Simulation summary

## InGa5AlAs7 (R3m), neutral arsenic-site vacancy (V_{As}) (site 5 of 7), 42-atom supercell
TM results
remark: doubtful
total magnetic moment per cell: 0.110 μB
max. atomic spin moment ms: 0.016 μB

## MgTi2Sn (P4/mmm), gold substitutional on magnesium (Au_{Mg}), 1 of 8 replaced
PET-OMAD-S (machine-learned potential) results
substitution energy: -0.85 eV

## La3YNi4O10 (Pm)
r2SCAN results
Debye characteristic temperature from elastic data: 436.3 K

## GeSiC (110) (I4_1md), slab thickness = 3.6 Å
PET-MAD-S 1.6 (machine-learned potential) results
surface energy γ: 1.32 J/m2

## Ta5Pt (C2/m)
PBEsol results
Debye characteristic temperature from elastic data: 279.6 K

## AgCu2Al4 (I4mm), manganese substitutional on copper (Mn_{Cu}) (next to 8 Al and 4 Cu), 1 of 10 replaced
PBEsol results
substitution energy: 0.11 eV

## CsMg4Bi3 (P4/mmm), indium substitutional on magnesium (In_{Mg}), 1 of 16 replaced
r2SCAN results
remark: doubtful: the k-mesh, or the interpolation on it, may be too coarse
doped-site bond distance d_avg, averaged over the 9 nearest neighbours: 3.350 Å

## CsSnSbBr6 (P312)
r2SCAN results
softest optical mode frequency at q = 0 (negative if unstable): -43.23 cm-1

## PdNb2Te6, molybdenum substitutional on niobium (Mo_{Nb}) in a sheet, 1 of 6 replaced
rev-vdW-DF2 results
remark: doubtful: it includes the strain energy of another functional's geometry
substitution energy: 1.10 eV

## Mg6GaSn (P4/mmm), arsenic substitutional on tin (As_{Sn}), 1 of 8 replaced
LDA results
remark: doubtful: it includes the strain energy of another functional's geometry
substitution energy: -0.20 eV

## Mn6Co5Pt (001) (Immm), slab thickness = 12.1 Å
PBEsol results
density of states N(E) averaged over approximately EF ± 0.2 eV: 0.997 states/eV per atom
spin polarization around the Fermi energy: 42.08 %
max. atomic spin moment ms: 3.437 μB

## Ti3SiC (Cmcm), Mn substituting for Ti (14-fold site), 1 in 18
HSE06 results
density of states N(E) averaged over approximately EF ± 0.4 eV: 0.434 states/eV per atom
spin polarization around the Fermi energy: -0.89 %
total magnetic moment per cell: 3.934 μB
max. atomic spin moment ms: 3.590 μB

## TaSi2C3 (Cm), neutral tantalum-site vacancy (V_{Ta}) (site 1 of 2), 36-atom supercell
HSE06 results
density of states N(E) averaged over approximately EF ± 0.4 eV: 0.140 states/eV per atom

## TiMo3 (Fm-3m), (110) surface, 11.0 Å film
r2SCAN results
nearest-neighbor distance averaged over all atoms: 2.668 Å
height difference between the highest and lowest nuclei in the film: 8.924 Å
shortest interatomic distance: 2.586 Å

## InSbS4 (P2/m)
GLLB-SC results
harmonic average of the effective mass of holes over crystal directions: 0.826 m_0

## Ag14GaSn (Amm2), neutral silver-site vacancy (V_{Ag}) (site 5 of 7), 32-atom cell, μi = μi(pure element)
HSE06 results
remark: doubtful: it includes the strain energy of another functional's geometry
defect formation energy: 0.90 eV